formula, space group, system, functional, remark, result
Sn3S2Se4, -, "V_{Sn}⁰ center (next to 1 S and 5 Se) in a sheet, supercell of 27 atoms", PBEsol, -, calculated largest gap near EF 0.568 eV; calculated E_LUMO − E_HOMO 0.568 eV
Ta2Nb intermetallic, No. 164, "(10-10) face, thickness t = 12.0 Å", r2SCAN, -, average distance from each atom to its closest neighbor 2.756 Å; geometric slab thickness excluding atomic radii 10.42 Å; shortest interatomic distance 2.678 Å
Ca4IrO6 (calcium iridium oxide), No. 167, "F_{O} center, site fraction 1/24", HSE06, doubtful: it includes the strain energy of another functional's geometry, energy of substitution -1.23 eV
SrCoSi, P4/nmm, "neutral Co vacancy, 24-atom cell", LDA, -, density of states within about 0.4 eV of the Fermi energy 0.709 states/eV per atom
Ni2PdSi4 (nickel palladium silicide), No. 8, -, HSE06, -, density of states within about 0.4 eV of the Fermi energy 0.251 states/eV per atom
(100) dicopper tin trisulfide surface, No. 36, thickness t = 11.4 Å, PBEsol, -, surface energy γ 0.30 J m-2
RhCo intermetallic, No. 141, "(110) face, thickness t = 9.0 Å", HSE06, -, work function Φ 4.38 eV
Cs2PtF6, P-3m1, "(11-20) surface, 12.4 Å film", PBEsol, -, surface energy γ 0.28 J m-2
CaSn4Se6 (calcium tin selenide), -, "(100) surface slab, film thickness ~9 Å, plane indexed on the ordered lattice", HSE06, -, density of states within about 0.2 eV of the Fermi energy 0.283 states/eV per atom
ordered In0.25Al0.75As0.125Sb0.875, No. 156, "Sn_{Sb} center (site 6 of 7), site fraction 1/28", r2SCAN, "doubtful: the moment doesn't fit the electron count, so bands are partly filled on this k-mesh", net spin magnetisation per cell 0.556 μ_B; largest atomic spin magnetic moment 0.059 μ_B
CaMg5Sc4 intermetallic, No. 123, "Ca_{Mg}⁰ center (site 3 of 3), 40-atom host supercell, chemical potentials taken from the elemental phases", LDA, doubtful: it includes the strain energy of another functional's geometry, formation enthalpy 0.63 eV
LaIr4Ge6 (lanthanum iridium germanide), No. 121, -, r2SCAN, -, unit-cell edge length a 6.690 Å; lattice parameter c 8.940 Å; density 11.15 g cm⁻³; average distance from each atom to its closest neighbor 2.501 Å; shortest interatomic distance 2.406 Å
(11-20) potassium hexafluorobromate surface, No. 166, thickness t = 7.7 Å, PBEsol, -, EA 4.56 eV
(010) In2B2PAs3 surface, No. 8, thickness t = 5.6 Å, HSE12s, -, valence band maximum below the vacuum level 5.23 eV
lanthanum diiodide, No. 8, -, HISS, -, density of states within about 0.4 eV of the Fermi energy 0.776 states/eV per atom
SrScSb (strontium scandium antimonide), No. 139, "Zr_{Sc} center, site fraction 1/10", r2SCAN+rVV10, -, density of states within about 0.4 eV of the Fermi energy 0.983 states/eV per atom